Simulation summary

We ran DFT-HSE06 on Co6 Cu1 Ti5 (Immm) (+3% [001] uniaxial strain, lateral dimensions fixed) and found that its calculated band-gap energy is 0.00 eV.
When Nb1 Rh1 (P4/mmm) is calculated with DFT-HSE06 (remark: doubtful: it includes the strain energy of another functional's geometry), the E_f is -0.56 eV atom⁻¹.
When C₆H₁₆I₂N₂Pd (C2/c) (under 4 GPa) is calculated with vdW-DF-cx, the calculated min. direct gap is 1.582 eV.
We ran evGW@r2SCAN on Br1 Ga1 I2 (P1̄) (under 4 GPa) and found that its calculated min. direct gap is 3.936 eV.